monoclinic ordered PtGe0.5Si0.5 (space group No. 11) by AM05 => near-Fermi-level density of states (DOS, window half-width ≈ 0.2 eV) 0.266 states/eV per atom
(010)-oriented monoclinic AlIn5As6 surface (space group No. 8), film 12.7 angstroms in thickness by DFT-PBE => computed band gap 0.79 eV
orthorhombic In5NP3As (space group No. 44) by PET-OMat-S (machine-learned potential) => cell volume per atom 24.6 Å³ per atom
CdZn3S3Se (space group R3m), Bi substituting for Cd, 1 in 4 by r2SCAN+rVV10 => total spin moment per cell 1 μB, largest local magnetic moment (spin contribution) 0.403 μB
trigonal ZrTaTe4 (space group No. 164), Cr_Ta, site fraction 1/4 by rev-vdW-DF2 => near-Fermi-level density of states (DOS, window half-width ≈ 0.4 eV) 0.459 states/eV per atom, spin polarization around the Fermi energy -1.30 %, total spin moment per cell 2.519 μB, largest local magnetic moment (spin contribution) 2.721 μB
(010)-oriented orthorhombic CsNC surface (space group No. 38), film 8.6 angstroms in thickness by DFT-r2SCAN => IP 5.96 eV
orthorhombic TiMnSi2 (space group No. 31) by DFT-PBEsol => cell volume per atom 12.8 Å³ per atom
Cd6TeSSe4 (space group Cm) by DFT-PBEsol => cell volume per atom 28.6 Å³ per atom
(11-20)-oriented rhombohedral GdEuO2 surface (space group No. 160), film 5.7 angstroms in thickness by DFT-PBE (remark: doubtful) => near-Fermi-level density of states (DOS, window half-width ≈ 0.2 eV) 0.650 states/eV per atom, spin polarization around the Fermi energy 44.55 %
L12 FePd3 by PET-OMat-S (machine-learned potential) => cell volume per atom 14.7 Å³ per atom
HfO2 (space group Pca21), (100) surface, 5.3 Å film by DFT-PBE => IP 7.24 eV
In4AlAs2Sb3 (space group Cm), (010) surface, 6.7 Å film by DFT-PBEsol => computed lowest direct band-gap energy E_dir 0.496 eV